- [Ba(H3SiO4)(H2O)8]⁺ cation in water, capped square antiprismatic, singlet, ligand bound by 1 OH, protonated at O ×2 and coordinated O; ligand, in any protonation state: silicate: B3LYP-D4/C-PCM with 12 explicit outer waters mean bond length from Ba to the ligand's OH 2.937 Å, mean bond length from Ba to water 2.900 Å, number of hydrogen bonds donated to the outer waters 12, number of hydrogen bonds accepted from the outer waters 6